Within r2SCAN-D4//ωB97X-D3(BJ), the dipolar dissociation (DD) channel e⁻ + SiH(OH)2 → [OH]⁻ + [SiH(OH)]⁺ + e⁻ (gas phase) (remark: not checked against measurements) is found to have a thermochemical threshold energy at 0 K of 11.01 eV.